formula; space group; method; mass density [g/cc]
P4TeS4; P21; r2SCAN+D4; 2.60
LiCl·6H₂O; P4̄; r2SCAN+D3; 1.57